Computed values

Crystal	Symmetry	Functional	Refractive index for 589 nm light polarised parallel to the a-axis	Refractive index at 589 nm for light polarized along b	n (E ∥ c, λ = 589 nm)
C$_{5}$H$_{13}$NO	P2$_{1}$2$_{1}$2$_{1}$	r²SCAN+rVV10 shifted to the HSE06 gap	1.59	1.57	1.58